First-principles data

r2SCAN+rVV10 with HSE06 band edges gives a missing selenium atom (v_{Se}) in BaYCuSe3 (space group Cmcm) (site 8f at 0 0.36 0.56) (remark: further charges may be stable) a (2+/+) CTL above the VBM of 0.92 eV, a (2+/+) CTL below the CBM of 0.86 eV, a (+/0) CTL above the VBM of 1.16 eV and a (+/0) CTL below the CBM of 0.62 eV. r2SCAN with HSE06 band edges gives interstitial Ti in B-Ta2O5 (space group C2/c) a (4+/3+) CTL above the VBM of 3.43 eV, a (4+/3+) CTL below the CBM of 1.26 eV, a (3+/2+) CTL above the VBM of 3.76 eV, a (3+/2+) CTL below the CBM of 0.94 eV, a (2+/+) CTL above the VBM of 3.98 eV and a (2+/+) CTL below the CBM of 0.71 eV.